First-principles data

LDA run on HfZrO2STe in P2_1 finished: mean distance from Zr to its 3 nearest neighbours = 2.117 Å, mean distance from Hf to its 3 nearest neighbours = 2.077 Å